DFT results

Q: What does DFT (PBEsol) give for the band of the O-C stretch of CH3 bonded to O (mixed with the bend of CH bonded to two C and Hf; 2 modes per cell) at the reacting site after the step O-H* + Hf(MeCp)2Me(OMe) → O-Hf(MeCp)2(OMe)* + CH4 on α-cristobalite SiO2(101) with 4.9 single silanols per nm² (1.6 nm² cell) (remark: another conformer than in r2SCAN+rVV10; the product may have lower forms)?
A: The bond length averaged over the stretching bonds is 1.421 angstrom.